Simulation summary

compound	symmetry	method	remark	largest atomic moment [μB]	magnetisation [T]	size of the spin polarisation at Fermi level [%]	lead of parallel spins over the best other order [meV per magnetic atom]
sodium cadmium nickel oxide (Na3CdNi4O8)	C2/m	DFT (r2SCAN)	the magnetic order is undecided	1.54	0.01	57	-2